compound & symmetry & functional & result & lab value \\
\hline
HgF & I4/mmm & r2SCAN+D4 & density 10.04 g/cm³; energy above competing phases -103 meV/atom & density = 8.73 g/cm³ (288 K) \\
Tm5Cd3 & P63/mcm & DFT-r2SCAN & density 9.22 g/cm³; energy above competing phases 93 meV/atom; states at Fermi level 1.05 per eV per atom & - \\
RbCu$_4$Se$_3$ & P4/mmm & DFT-PBEsol & density 6.18 g/cm³; energy above competing phases 19 meV/atom; states at Fermi level 0.36 per eV per atom & - \\
NaInNb(PO$_4$)$_3$ & R$\bar{3}$ & DFT-r2SCAN & density 3.48 g/cm³; energy above competing phases -4 meV/atom; cohesive energy 5.50 eV/atom & - \\
FeCoB$_3$ & Cmcm & DFT-r2SCAN & density 6.32 g/cm³; energy above competing phases 117 meV/atom; cohesive energy 5.70 eV/atom; states at Fermi level 0.30 per eV per atom & - \\
ScHfPd$_6$ & P6$_3$/mmc & DFT-r2SCAN & density 11.36 g/cm³; energy above competing phases 19 meV/atom; cohesive energy 5.25 eV/atom; states at Fermi level 0.21 per eV per atom & - \\
La$_3$Cu$_2$Sn$_7$ & Cmmm & DFT-r2SCAN & density 7.44 g/cm³; energy above competing phases 36 meV/atom; cohesive energy 4.09 eV/atom; states at Fermi level 0.42 per eV per atom & - \\
Sc$_2$SnSb & Cmcm & DFT-r2SCAN & density 5.56 g/cm³; energy above competing phases 23 meV/atom; cohesive energy 4.35 eV/atom; states at Fermi level 0.38 per eV per atom & - \\
HfGeH & C2/m & DFT-r2SCAN & density 10.17 g/cm³; energy above competing phases -26 meV/atom; states at Fermi level 0.12 per eV per atom & - \\
Ni$_{15}$O$_{16}$ & R$\bar{3}$m & DFT-r2SCAN & density 6.65 g/cm³; energy above competing phases 30 meV/atom; cohesive energy 4.85 eV/atom; states at Fermi level 0.26 per eV per atom & - \\
rhombohedral GeSe & - & r2SCAN+D4 & density 5.42 g/cm³; energy above competing phases 46 meV/atom & GeSe (orthorhombic, Pnma): density = 5.52 g/cm³ \\
TiS$_2$ & Pnma & DFT-r2SCAN & density 3.85 g/cm³; energy above competing phases 324 meV/atom; cohesive energy 4.70 eV/atom & TiS2 (CdI2 type, P-3m1): cohesive energy = 326.2 kcal/mol; TiS2 (P-3m1): density = 3.22 g/cm³ (293 K) \\